First-principles data

compound  symmetry  system  functional  IP [eV]
Ga2AlP2Sb  Imm2  (010) surface, 12.0 Å film  DFT-PBEsol  4.7